Simulation summary

Calculations on the strontium platinum aluminum arsenide Sr$_2$Pt$_7$AlAs$_3$ in #119 with r2SCAN meta-GGA yield a volume-normalised absorption cross-section of a small spherical particle in water over 400–700 nm of 19 μm²/μm³ and a volume-normalised absorption cross-section of a small spherical particle in water over 700–1350 nm of 5.1 μm²/μm³.

Calculations on the strontium magnesium copper germanide Sr$_2$MgCu$_4$Ge$_3$ in #115 with r2SCAN meta-GGA yield a volume-normalised absorption cross-section of a small spherical particle in water over 400–700 nm of 24 μm²/μm³ and a volume-normalised absorption cross-section of a small spherical particle in water over 700–1350 nm of 6.9 μm²/μm³.